{"compound": "otherwise H-covered Si(111)", "system": "band of the twist of SiH2 bonded to Cl and Si (one mode per cell) at the reacting site after the step SiH2Cl2(g) → SiH2Cl* + Cl* (at two neighbouring top atoms (bare Si and bare Si)), 1.2 nm² cell", "method": "DFT-PBEsol", "remark": "the product may have lower forms", "harm. freq. [cm^-1]": 653}
{"compound": "α-cristobalite SiO2(101) with 4.9 single silanols per nm²", "system": "band of the O-H stretch of OH bonded to Si (one mode per cell) at the reacting site after the step O-SiMe3* + BCl3 → O-BCl2* + SiMe3Cl (earlier: SiMe3(NMe2) binds at O-H and loses NMe2 as HNMe2), 1.6 nm² cell", "method": "DFT-PBEsol", "remark": "such values missed their lab check in r2SCAN+rVV10; the product may have lower forms", "harm. freq. [cm^-1]": 3699}
{"compound": "bare buckled-dimer Ge(100)-p(2×2) surface", "system": "band of the C-C stretch of CH3 bonded to C (mixed with the rock of CH3 bonded to N; the highest in wavenumber of 3 such; one mode per cell) at the reacting site after the step Hf(NEtMe)4 → Hf(NEtMe)3* + NEtMe*, simulation cell of 1.3 nm²", "method": "rev-vdW-DF2", "remark": "the product may have lower forms", "harm. freq. [cm^-1]": 1076}
{"compound": "clean Ru(0001)", "system": "band of the rock of CH3 bonded to N (mixed with the antisymmetric N-C stretch of CH3 bonded to N; the 3rd highest in wavenumber of 3 such; 2 modes per cell) at the reacting site after the step SiMe3* → SiMe2* + Me* (earlier: SiMe3(NMe2) dissociates at its bond to NMe2), simulation cell of 1.0 nm²", "method": "DFT-PBEsol", "remark": "such values missed their lab check in r2SCAN+rVV10; the product may have lower forms", "harmonic vibrational frequency (intensity-weighted average) [cm^-1]": 1013}
{"compound": "wurtzite aluminum nitride", "space_group": "P6_3mc, hexagonal", "system": "vacant N site adjacent to a B substitutional on Al (Va_N–B_Al), charge +3, Cs symmetry, local vibrational mode: the 2nd highest of 2", "method": "PBEsol at r²SCAN's lattice", "remark": "may lie within the host's longitudinal optical band", "harm. freq. [cm^-1]": 968}
{"compound": "bare (0001) surface of β-Si3N4", "system": "gain peak (mostly the symmetric C-H stretch of CH3 bonded to N) in the infrared difference spectrum (after less before, reacting groups only, field normal to the surface, 20 cm-1 line width) of the step SiMe3(NMe2) → SiMe3* + NMe2*, simulation cell of 1.5 nm²", "method": "r²SCAN+rVV10", "remark": "such values missed their lab check in r2SCAN+rVV10; the product may have lower forms", "harm. freq. [cm^-1]": 2976}
{"compound": "hydroxylated monoclinic HfO2(-111), with 2.3 terminal OH and 2.3 bridging OH per nm²", "system": "band of the umbrella of CH3 bonded to Al (one mode per cell) at the reacting site after the step O-H* + AlMe3 → O-AlMe2* + CH4, 1.3 nm² cell", "method": "rev-vdW-DF2", "remark": "such values missed their lab check in r2SCAN+rVV10; the product may have lower forms", "harm. freq. [cm^-1]": 1187}
{"compound": "zinc blende SiGe", "space_group": "F-43m, cubic", "system": "P substitutional on Ge adjacent to a Ga substitutional on Si (P_Ge–Ga_Si), an ordered alloy, charge 0, C3v symmetry, local vibrational mode: the 2nd highest of 4, mainly a stretch of Ga-P, in a phonon gap", "method": "RPBE at r²SCAN's lattice", "remark": "its lab check passed, but had no case like this", "harmonic vibrational frequency (64-site supercell, single k-point) [cm^-1]": 294}
{"compound": "clean Ir(111)", "system": "band of the symmetric C-H stretch of CH2 bonded to C and Ir (mixed with the antisymmetric C-H stretch of CH3 bonded to C; one mode per cell) at the reacting site before the step Et* + H* → C2H6 (earlier: C2H6 dissociates at a bond to H), simulation cell of 1.0 nm²", "method": "DFT-PBEsol", "remark": "such values missed their lab check in r2SCAN+rVV10", "harm. freq. [cm^-1]": 2943}
{"compound": "amorphous InGaZnO4 with 6.9 OH per nm²", "system": "band of the O-H stretch of weakly hydrogen-bonded OH bonded to Ga (one mode per cell) at the reacting site before the step O-H* + Si(OEt)4 → O-Si(OEt)3* + EtOH, 1.2 nm² cell", "method": "DFT-PBEsol", "remark": "such values missed their lab check in r2SCAN+rVV10; one small patch, and a learned potential made the glass", "harm. freq. [cm^-1]": 3478}
{"compound": "clean Mo(110)", "system": "band of the symmetric Mo-Si stretch of SiH bonded to three Mo (one mode per cell) at the reacting site before the step Cl* + SiH3* → SiH3Cl (earlier: SiH3Cl dissociates at its bond to Cl), simulation cell of 1.1 nm²", "method": "DFT-PBEsol", "remark": "such values missed their lab check in r2SCAN+rVV10", "harm. freq. [cm^-1]": 368}
{"compound": "zinc-blende ZnS(110), with one H2S for each top Zn, a third of them split into SH and H", "system": "band of the S-H stretch of weakly hydrogen-bonded SH bonded to Zn (one mode per cell), 1.2 nm² cell", "method": "r²SCAN+rVV10", "harm. freq. [cm^-1]": 2567, "harmonic vibrational frequency upon H-to-D isotopic substitution [cm^-1]": 1843}
{"compound": "4H-silicon carbide", "system": "Be substitutional on Si adjacent to a B substitutional on Si (Be_Si–B_Si), 4H polytype, charge -1, C1 symmetry, local vibrational mode: the 2nd highest of 3, mostly of atoms other than the defect's B and Be, in a phonon gap", "method": "RPBE at r²SCAN's lattice", "remark": "its lab check passed, but had no case like this", "harm. freq. [cm^-1]": 709}
{"compound": "zinc blende gallium antimonide", "system": "H interstitial adjacent to a Si substitutional on Sb (H_i–Si_Sb), charge 0, C3v symmetry, local vibrational mode: the 3rd highest of 4, 2-fold degenerate", "method": "DFT-r2SCAN", "harm. freq. [cm^-1]": 356, "harmonic vibrational frequency (64-site supercell, single k-point) [cm^-1]": 359, "ω_harm (defect ²⁸Si → ³⁰Si) [cm^-1]": 348}
{"compound": "theta-alumina", "system": "H interstitial adjacent to a vacant O site (H_i–Va_O), charge +1, at a 3-fold site of O, Cs symmetry, local vibrational mode: the only one, mainly a stretch of Al-H", "method": "DFT-r2SCAN", "remark": "the H fills the vacancy", "harm. freq. [cm^-1]": 1542, "harmonic LVM frequency ω after D-for-H substitution at the defect [cm^-1]": 1109}
{"compound": "hydroxylated hexagonal La2O3(0001), with 10.0 OH per nm²", "system": "band of the antisymmetric La-O stretch of OH bonded to three La (mixed with the bend of OH bonded to three La; one mode per cell) at the reacting site before the step O-H* + SiMe3(NMe2) → O-SiMe3* + HNMe2, 1.2 nm² cell", "method": "r²SCAN+rVV10", "remark": "such values missed their lab check in r2SCAN+rVV10; one of several forms of this termination; less sure, as it couples to atoms that were held", "harm. freq. [cm^-1]": 395}
{"compound": "clean W(110)", "system": "band of the antisymmetric C-H stretch of CH3 bonded to Si and W (2 modes per cell) at the reacting site after the step SiMe3(NMe2) → SiMe3* + NMe2*, simulation cell of 1.1 nm²", "method": "r²SCAN+rVV10", "remark": "such values missed their lab check in r2SCAN+rVV10; the product may have lower forms", "harmonic vibrational frequency (intensity-weighted average) [cm^-1]": 3100, "fundamental frequency in the Morse oscillator model [cm^-1]": 2968, "harmonic vibrational frequency upon H-to-D isotopic substitution [cm^-1]": 2298}
{"compound": "wurtzite GaN", "space_group": "P63mc", "system": "Al on Ga's site next to interstitial Be, charge +2, Cs symmetry, local vibrational mode: the 8th highest of 10 found about its light atoms, in a phonon gap", "method": "DFT-r2SCAN", "remark": "its lab check passed, but had no case like this; further local modes may be missing", "harm. freq. [cm^-1]": 379}